{"compound": "Co1 Ge8 Ir1 Pd2", "space_group": "No. 5", "method": "r2SCAN meta-GGA", "density ρ [g/cm3]": 8.902, "avg. NN distance rNN [angstrom]": 2.516, "lattice constant a [angstrom]": 5.881, "length of lattice vector b [angstrom]": 11.39, "unit-cell edge length c [angstrom]": 5.819, "β (conventional cell) [degrees]": 90.10}
{"compound": "O2BrF", "space_group": "Cc", "method": "HSE06+D3", "remark": "doubtful: two programs disagree under rev-vdW-DF2", "lattice constant a [angstrom]": 9.213, "length of lattice vector b [angstrom]": 5.266, "unit-cell edge length c [angstrom]": 6.490}
{"compound": "Ge2 S1 Se2 Sn2 Te1", "space_group": "No. 8", "method": "rev-vdW-DF2", "atomic volume [Å³ per atom]": 26.0}
{"compound": "Sr8CuN4", "space_group": "R-3m", "method": "PET-OMAD-S (machine-learned potential)", "min. optical phonon freq. at Γ (imag. as negative) [cm⁻¹]": 61.25}
{"compound": "Al1 Ga1 Se4 Zn1", "space_group": "No. 82", "method": "HSE06@PBE", "theoretical energy gap [eV]": 2.87}
{"compound": "Ba1 O9 Sr2 Ti3", "space_group": "No. 123", "system": "(100) plane strained biaxially by +3%, remaining dimensions unchanged", "method": "DFT (PBEsol)", "min. optical phonon freq. at Γ (imag. as negative) [cm⁻¹]": -259.6, "average ε∞": 6.629, "zero-frequency electronic refractive index (directional average)": 2.575}
{"compound": "NaVS2", "space_group": "R3m", "system": "-2% uniaxial strain along [11-20]", "method": "DFT-LDA", "remark": "not the ground state", "net magnetic moment μ [μB/atom]": 0.50}
{"compound": "C6H6IP", "space_group": "No. 11", "method": "PET-MAD-S 1.6+D3(BJ) (machine-learned potential)", "remark": "without LO-TO splitting", "highest phonon wavenumber at q = 0 (without LO–TO splitting) [cm⁻¹]": 3169}
{"compound": "Mg1 N4 Sc2 Si1", "space_group": "No. 121", "method": "DFT (PBEsol)", "single-crystal elastic constant C13 [GPa]": 139.8, "single-crystal elastic constant C33 [GPa]": 180.4, "single-crystal elastic constant C44 [GPa]": 77.02, "Hill-averaged Poisson ratio": 0.346, "polycrystalline longitudinal elastic wave velocity vl [km/s]": 8.307, "aggregate shear-wave velocity VS [km/s]": 4.027}
{"compound": "Hg2 Mg1 Te3", "space_group": "No. 139", "method": "DFT-LDA", "electronic density of states near the Fermi level (within about 0.2 eV) [states/eV per atom]": 0.399}
{"compound": "Br1 C1 N1", "space_group": "No. 59", "system": "under biaxial strain of -1.6% in the (010) plane", "method": "r²SCAN+D3(BJ)", "strain energy [meV/atom]": 1.489, "average in-plane normal stress (+ tensile, − compressive) [GPa]": -0.731}
{"compound": "Br6 Cs1 Pb2 Rb1", "space_group": "No. 123", "method": "DFT-LDA", "remark": "doubtful: it includes the strain energy of another functional's geometry", "ΔEf [eV atom⁻¹]": -1.46}
{"compound": "Co3 Ga1 Ge2", "space_group": "No. 191", "method": "LDA (VWN)", "net magnetic moment μ [μB/atom]": 0.07}
{"compound": "Mg6 Se1 Te5", "space_group": "No. 12", "method": "r2SCAN meta-GGA", "remark": "doubtful", "effective mass of electrons [mₑ]": 0.24}
{"compound": "Ag1 C1 N1 Te1", "space_group": "No. 58", "method": "r2SCAN meta-GGA", "optical absorption threshold at 10 per micron [eV]": 3.033, "reflectance (589 nm) [%]": 18.31, "RI at 589 nm": 2.495, "Im(ñ) at 589 nm": 0.032, "RI at 193 nm": 1.683, "Im(ñ) at 193 nm": 0.929}
{"compound": "Cr1 Cs1 Te2", "space_group": "No. 160", "system": "under biaxial strain of +1% in the (0001) plane", "method": "DFT-LDA", "maximum local spin moment [Bohr magnetons]": 3.032}
{"compound": "CrN", "space_group": "I4/mmm", "method": "WC", "remark": "doubtful: it includes the strain energy of another functional's geometry", "ΔEf [eV atom⁻¹]": -0.81, "expt.": "CrN (Fm-3m): formation enthalpy = -117.2 kJ/mol (298 K)"}
{"compound": "Ca4PBiS", "space_group": "I4mm", "system": "at 1 GPa", "method": "HSE06 hybrid DFT", "theoretical direct band gap [eV]": 1.448}
{"compound": "Cu1 In2 Ni2 Pd1", "space_group": "No. 187", "method": "DFT-LDA", "electronic density of states near the Fermi level (within about 0.2 eV) [states/eV per atom]": 0.463}
{"compound": "Br6 Ca2 K1 Tl1", "space_group": "No. 146", "system": "using the KTlPb2Br6 cell parameters", "method": "DFT (PBEsol)", "theoretical energy gap [eV]": 4.11}
{"compound": "Mo1 Se8 Ta2 W1", "space_group": "No. 187", "method": "DFT-LDA", "electronic density of states near the Fermi level (within about 0.4 eV) [states/eV per atom]": 0.376}
{"compound": "Rb2K2ZnP2", "space_group": "R-3m", "system": "+2.4% uniaxial strain along [1-100]", "method": "RS-DDH", "theoretical energy gap [eV]": 1.87}
{"compound": "AlGaS3", "space_group": "Pmm2", "method": "HSE03", "theoretical energy gap [eV]": 2.68}
{"compound": "Au1 Ni2 Sn4", "space_group": "No. 166", "system": "under biaxial strain of +3.6% in the (11-20) plane", "method": "PBEsol+DMFT", "max. long-lived d moment (PM state) [Bohr magnetons]": 0.044, "largest instantaneous d-shell moment m_inst [Bohr magnetons]": 0.962, "mass enhancement factor": 1.131}